First-principles data

## gaseous Ti(SiHCl2)F3
ωB97X-D3(BJ) results
dipole moment: 0.98 D

## cobalt–selenium neutral-atom pair in isolation, lowest electronic state found, positive if the Se end is positive
scalar-relativistic r2SCAN results
dipole moment (1.2 Å apart): -0.33 D
dipole moment (1.3 Å apart): -0.67 D
dipole moment (1.4 Å apart): -1.55 D
dipole moment (1.5 Å apart): -1.92 D
dipole moment (1.6 Å apart): -2.29 D
dipole moment (1.8 Å apart): -3.04 D

## gaseous Pd(CO)2
PBE0-D3(BJ) results
dipole moment: 0.56 D
HOMO energy: -6.80 eV
theoretical HOMO-LUMO gap: 4.64 eV
zero-point energy: 38.3 kJ/mol
standard entropy at 298 K: 323 J/(mol K)
harmonic wavenumber of the strongest infrared band: 2147 cm-1

## an isolated pair of neutral Y and Cs atoms, lowest electronic state found, positive if the Cs end is positive
scalar-relativistic r2SCAN results
dipole moment (0.35 Å apart): -0.47 D
dipole moment (0.4 Å apart): -1.92 D
dipole moment (0.45 Å apart): -2.67 D
dipole moment (0.5 Å apart): -2.58 D
dipole moment (0.6 Å apart): -2.45 D
dipole moment (0.7 Å apart): 1.81 D

## gaseous Hf(NH2)3(NMe2), name: triamido(dimethylamido)hafnium
ωB97M-V without VV10//ωB97X-D3(BJ) results
dipole moment: 0.30 D

## gaseous Ti(GeH3)Cl3
PBE0-D3(BJ) results
dipole moment: 0.11 D
HOMO energy: -7.88 eV
theoretical HOMO-LUMO gap: 4.57 eV
zero-point energy: 71.1 kJ/mol
standard entropy at 298 K: 404 J/(mol K)
harmonic wavenumber of the strongest infrared band: 750 cm-1

## gaseous InH2(NEtMe), name: (ethylmethylamido)dihydridoindium
ωB97M-V without VV10//ωB97X-D3(BJ) results
dipole moment: 0.48 D

## calcium–bromine neutral-atom pair in isolation, lowest electronic state found, positive if the Br end is positive
scalar-relativistic r2SCAN results
dipole moment (2 Å apart): -2.12 D
dipole moment (2.2 Å apart): -2.56 D

## an isolated pair of neutral Sb and Cs atoms, lowest electronic state found, positive if the Cs end is positive
scalar-relativistic r2SCAN results
dipole moment (0.35 Å apart): 4.28 D
dipole moment (0.4 Å apart): 1.35 D
dipole moment (0.45 Å apart): 0.11 D
dipole moment (0.5 Å apart): -0.56 D
dipole moment (0.6 Å apart): 1.14 D
dipole moment (0.7 Å apart): 0.28 D

## krypton–antimony neutral-atom pair in isolation, lowest electronic state found, positive if the Sb end is positive
scalar-relativistic r2SCAN results
dipole moment (0.7 Å apart): -3.14 D
dipole moment (0.8 Å apart): -3.71 D
dipole moment (0.9 Å apart): -3.63 D
dipole moment (1 Å apart): -3.83 D
dipole moment (1.1 Å apart): -4.14 D
dipole moment (1.2 Å apart): -4.44 D

## krypton–niobium neutral-atom pair in isolation, lowest electronic state found, positive if the Nb end is positive
scalar-relativistic r2SCAN results
dipole moment (0.7 Å apart): -1.48 D
dipole moment (0.8 Å apart): -1.40 D
dipole moment (0.9 Å apart): -0.98 D
dipole moment (1 Å apart): -0.36 D
dipole moment (1.1 Å apart): -1.53 D
dipole moment (1.2 Å apart): -0.98 D

## gaseous HfCl4(py), py: pyridine
PBE0-D3(BJ) results
dipole moment: 7.97 D
HOMO energy: -8.49 eV
theoretical HOMO-LUMO gap: 6.09 eV
zero-point energy: 252.4 kJ/mol
standard entropy at 298 K: 497 J/(mol K)
harmonic wavenumber of the strongest infrared band: 367 cm-1